[rev-vdW-DF2] clean wurtzite ZnO(10-10) slab, ordered monolayer of the amine C12H27N (R-NH2 → RNH2*, R = dodecyl), molecules packed at 2.98 per nm², 1 to a cell (remark: this kind of calculation missed its lab check; such changes were mostly too negative): coating-induced vacuum level shift without band bending = -2.04 eV
[rev-vdW-DF2] pristine (110) facet of Cu, ordered monolayer of the carboxylic acid C5H10O2 (R-COOH → RCOO* + ½ H2, R = butyl), molecules packed at 4.46 per nm², 2 to a cell (remark: this kind of calculation missed its lab check; such changes were mostly too negative; a thicker slab binds a little more weakly): work function shift ΔΦ on coating = -0.35 eV
[r²SCAN+rVV10 on rev-vdW-DF2 geometries] pristine (111) facet of Pd, ordered monolayer of the phosphonic acid C12H27O3P (R-PO(OH)2 → RPO3H* + ½ H2, R = dodecyl), molecules packed at 5.09 per nm², 1 to a cell (remark: this kind of calculation missed its lab check; r2SCAN+rVV10's magnetism here may be an artefact; such changes were mostly too negative): work function shift ΔΦ on coating = -1.55 eV
[BEEF-vdW on rev-vdW-DF2 geometries] pristine (111) facet of Pt, ordered monolayer of the thiol C7H8S (R-SH → RS* + ½ H2, R = benzyl), molecules packed at 4.28 per nm², 2 to a cell (remark: this kind of calculation missed its lab check; such changes were mostly too negative): work function shift ΔΦ on coating = -2.04 eV
[rev-vdW-DF2] bare (100) surface of ZrN, ordered monolayer of the amine C8H19N (R-NH2 → RNH2*, R = octyl), molecules packed at 4.77 per nm², 1 to a cell (remark: this kind of calculation missed its lab check; such changes were mostly too negative; its size may be too small, as electrons can leak through the layer): work function shift ΔΦ on coating = -1.09 eV
[r²SCAN+rVV10 on rev-vdW-DF2 geometries] bare (110) surface of RuO2, ordered monolayer of the phosphonic acid C12H27O3P (R-PO(OH)2 → RPO3H* + H*, R = dodecyl, H* on a surface anion), molecules packed at 5.1 per nm², 2 to a cell (remark: this kind of calculation missed its lab check; r2SCAN+rVV10's magnetism here may be an artefact; such changes were mostly too negative; not every molecule is bonded to the surface; protons moved, so the layer isn't quite the equation's product; without spin, though the layer may be magnetic): work function shift ΔΦ on coating = -0.57 eV
[rev-vdW-DF2] pristine (-111) facet of monoclinic-phase ZrO2, ordered monolayer of the thiol C7H8S (R-SH → RS* + H*, R = benzyl, H* on a surface anion), molecules packed at 4.51 per nm², 2 to a cell (remark: this kind of calculation missed its lab check; such changes were mostly too negative; protons moved, so the layer isn't quite the equation's product): coating-induced vacuum level shift without band bending = -1.27 eV
[BEEF-vdW on rev-vdW-DF2 geometries] pristine (111) facet of Au, ordered monolayer of the alcohol C12H26O (R-OH → RO* + ½ H2, R = dodecyl), molecules packed at 4.58 per nm², 1 to a cell (remark: this kind of calculation missed its lab check; such changes were mostly too negative; without the herringbone reconstruction): work function shift ΔΦ on coating = -0.70 eV
[rev-vdW-DF2] pristine (111) facet of Ir, ordered monolayer of the phosphonic acid C7H9O3P (R-PO(OH)2 → RPO3H* + ½ H2, R = benzyl), molecules packed at 4.49 per nm², 2 to a cell (remark: this kind of calculation missed its lab check; such changes were mostly too negative): work function shift ΔΦ on coating = -2.19 eV
[rev-vdW-DF2] bare (10-10) surface of AlN, ordered monolayer of the phosphonic acid C2H7O3P (R-PO(OH)2 → RPO3H* + H*, R = ethyl, H* on a surface anion), molecules packed at 3.24 per nm², 1 to a cell (remark: this kind of calculation missed its lab check; such changes were mostly too negative; protons moved, so the layer isn't quite the equation's product): coating-induced vacuum level shift without band bending = 0.68 eV
[BEEF-vdW on rev-vdW-DF2 geometries] uncovered (110) surface of TiO2 with the rutile structure, ordered monolayer of the carboxylic acid C9H18O2 (R-COOH → RCOO* + H*, R = octyl, H* on a surface anion), molecules packed at 3.49 per nm², 2 to a cell (remark: this kind of calculation missed its lab check; sensitive to the slab's thickness; such changes were mostly too negative): coating-induced vacuum level shift without band bending = -1.26 eV
[BEEF-vdW on rev-vdW-DF2 geometries] bare WC(0001), ending in W, ordered monolayer of the phosphonic acid C10H6F17O3P (R-PO(OH)2 → RPO3H* + ½ H2, R = 1H,1H,2H,2H-perfluorodecyl), 3.42 molecules per nm², 1 per cell (remark: this kind of calculation missed its lab check; such changes were mostly too negative): work function shift ΔΦ on coating = -0.60 eV